Simulation summary

Calculations on rhombohedral ordered Cd0.4Zn0.6S0.6Te0.4 (space group R3m) with HSE06 yield a calculated smallest direct gap of 0.622 eV and a hole mass (harmonic mean over directions) of 0.336 m_e. Calculations on Na2InGaSe4 (space group I-42m) with r2SCAN+D3(BJ)-ATM+SOC yield a calculated smallest direct gap of 1.381 eV. Calculations on Mg3VO4 (space group P2/c) with r²SCAN yield a calculated smallest direct gap of 2.208 eV. Calculations on chalcopyrite CdGeP2 (-1% (110) biaxial strain) with PBEsol yield a calculated smallest direct gap of 0.884 eV. Experimentally, unstrained CdGeP2 (I-42d) has a band gap of 1.8 eV. Calculations on orthorhombic SnO2 (space group Ama2) with HSE06 yield a calculated smallest direct gap of 4.116 eV. Experimentally, SnO2 (P42/mnm) has a band gap of 3.6 eV (n-type). Calculations on rhombohedral ordered Cd0.5Mg0.5S0.5Se0.5 (space group R3m) with HSE06 yield a calculated smallest direct gap of 2.179 eV. With r2SCAN0, we obtain for orthorhombic ordered Cd0.2Hg0.4Zn0.4S (space group Imm2) a calculated smallest direct gap of 2.327 eV. With HISS, we obtain for monoclinic Cs4AuCuAs2 (space group C2/m) (+1.5% axial strain in the [100] direction) a calculated smallest direct gap of 1.794 eV. Calculations on hexagonal CsCaAt3 (space group P6_3/mmc) with DD-r2SCANH yield a calculated smallest direct gap of 4.757 eV. Calculations on trigonal ZnI2 (space group P-3m1) with rVV10 yield a calculated smallest direct gap of 2.102 eV. As measured, ZnI2 (I41/acd) has a band gap of 4.75 eV. With HSE06, we obtain for monoclinic CsKWO2F4 (space group Cm) a calculated smallest direct gap of 4.622 eV. Calculations on ZnIr2Te4 (space group Fd-3m) with r²SCAN yield a calculated smallest direct gap of 0.833 eV. With r²SCAN, we obtain for monoclinic ordered Sn0.125Si0.375Ge0.5 (space group Pm) a calculated smallest direct gap of 0.694 eV. Calculations on PbSb2O6-type CaSb2O6 (space group P-31m) with HSE06@PBE yield a calculated smallest direct gap of 4.855 eV. With MS0, we obtain for tetragonal ordered Cs0.5Na0.5I (space group P4/nmm) a calculated smallest direct gap of 4.460 eV. Calculations on rhombohedral ordered Zn0.25Hg0.75Te (space group R3m) (using the CdHg3Te4 cell parameters) with revM06 yield a calculated smallest direct gap of 1.382 eV.